DFT results

[r2SCAN+rVV10] amorphous SiO2 with 4.1 OH per nm², band of the O-H stretch of hydrogen-bonded OH bonded to Si (the 2nd highest in wavenumber of 3 such; one mode per cell) at the reacting site before the step O-H* + (O)2Hf(NEtMe)2* → (O)3Hf(NEtMe)* + HNEtMe (earlier: Hf(NEtMe)4 binds at O-H and loses NEtMe as HNEtMe, then the grafted group loses NEtMe as HNEtMe to another O-H), 1.5 nm² cell (remark: such values missed their lab check in r2SCAN+rVV10; one small patch, and a learned potential made the glass; rough for a hydrogen-bonded group): anharmonic wavenumber (Morse estimate) = 3384 cm-1